Computed values

Formula & Symmetry & Case & Functional & Minimum optical phonon frequency ω$_{min}$ at the Γ point (imaginary modes negative) [1/cm] \\
\hline
Cd$_{2}$SeTe & P3m1, #156 & (0001)-plane biaxial strain: +3% & DFT (r2SCAN) & 32.62 \\
Sn$_{3}$SeTe$_{2}$ & P$\bar{3}$m1, #164 & (0001)-plane biaxial strain: +2.4% & DFT (r2SCAN) & -69.47 \\
CdMn4P4S & I4/mmm & - & MACE-MPA-0 (machine-learned potential) & -99.56 \\
2H-gallium arsenide & - & under an applied pressure of 1 GPa & GFN1-xTB (tight binding) & 45.13 \\
indium gallium arsenide InGa$_{2}$As$_{3}$ & I$\bar{4}$m2, #119 & (001)-plane biaxial strain: +1.6% & GFN1-xTB (tight binding) & 37.95 \\
CaSrHg2 & Fm-3m & - & PET-OMAD-S (machine-learned potential) & 49.65 \\
wurtzite SiGe & P6$_{3}$mc, #186 & (10$\bar{1}$0)-plane biaxial strain: +1.6% & DFT (PBEsol) & 69.75 \\
LaTiO$_{2}$S & P4/mmm, #123 & - & DFT (PBE) & -127.8 \\